[r2SCAN] Hf3TaWSi3N (11-22) [No. 182]: work function = 3.96 eV
[r2SCAN] Ca4TaO4 [No. 129]: computed band gap = 0.00 eV
[r²SCAN+rVV10] hcp Au: density = 18.96 g/cm³, energy above competing phases = 4 meV/atom, cohesive energy = 3.81 eV/atom, states at Fermi level = 0.28 per eV per atom [experiment: Au (Fm-3m): cohesive energy 368.2 kJ/mol (enthalpy of atomisation); Au (fc cubic, Fm-3m): density 19.3 g/cm³ (293 K)]
[r2SCAN] D019 NbCo3: formation energy = -0.02 eV per atom [experiment: NbCo3 (phase not stated): formation enthalpy -14.1 kcal/mol, or -0.153 eV/atom (298 K)]
[r2SCAN] Ir7Ga8 [No. 221]: net magnetic moment = 0.00 μB per atom
[r2SCAN] AgBi2O4 (110) [No. 130]: surface energy = 0.38 J/m²
[r²SCAN+U] GaCrMo2O8 [No. 35]: shear modulus = 114 GPa, Young's modulus = 294 GPa
[r2SCAN] Ba3LaRu2O9 [No. 194]: density = 6.40 g/cm³, energy above competing phases = -2 meV/atom, cohesive energy = 5.66 eV/atom
[r2SCAN] Zr13Pd11Cu2Pb13 [No. 146]: formation energy = -0.55 eV per atom
[HSE06] Cd15Ga16SnO16N16 [No. 1]: energy above competing phases = 133 meV/atom
[r²SCAN+rVV10] NaDySe2 [No. 166]: bulk modulus = 45 GPa
[DD-r²SCANH with spin-orbit coupling] SrSnF6 [No. 148]: excess of the least direct gap over the band gap by DD-r2SCANH = 0.03 eV